We ran LAK on r2SCAN geometries on a Zn atom (bonded to 5 O; 3.90 Å from the defect) at interstitial H (charge -1; as H on metal; nearest metals In at 1.8 Å, Zn at 2.0 Å, Ga at 2.9 Å, Ga at 3.0 Å and Ga at 3.2 Å) in amorphous-phase InGaZnO<sub>4</sub> (remark: such values missed their lab check; a learned potential made the glass; usually not the lowest form at this charge; includes a lasting rearrangement of the glass) and found that its quadrupole coupling C_Q of ⁶⁷Zn is -10.6 MHz.